Q: What does r2SCAN+D4 give for a neutral Al monovacancy (V_Al) in AlSb (space group F-43m) (32-atom host supercell, Al-rich regime) (remark: doubtful: it includes the strain energy of another functional's geometry)?
A: The ΔEf is 3.15 eV.

Q: What does SCAN give for Hf6CN5 (space group C2/m) (remark: doubtful: it includes the strain energy of another functional's geometry)?
A: The E_f is -1.86 eV per atom.

Q: What does r2SCAN give for a neutral Co interstitial in skutterudite CoAs3 (space group Im-3) (32-atom cell, Co-rich) (remark: doubtful: it includes the strain energy of another functional's geometry)?
A: The ΔEf is 1.41 eV.

Q: What does PBE give for In3GaP4 (space group P-43m)?
A: The E_mix (ref. InP and GaP, both F-43m) is 16.62 meV atom⁻¹.